Computed values

## MnTi2Se6 (space group P-31m), element: Mg
r²SCAN+rVV10 results
average binding energy per Mg atom in the voids: 2.32 eV
average Mg intercalation voltage: 1.16 V
volumetric swelling on magnesium uptake: 12.0 %
number of Mg atoms inserted per formula unit: 1
energy above competing phases after full Mg insertion: 62 meV atom⁻¹

## titanium diselenide (space group R$\bar{3}$c, no. 167), element: Mg
r²SCAN+rVV10 results
average binding energy per Mg atom in the voids: 2.08 eV
average Mg intercalation voltage: 1.04 V
volumetric swelling on magnesium uptake: 1.0 %
number of Mg atoms inserted per formula unit: 0.070
energy above competing phases after full Mg insertion: 17 meV atom⁻¹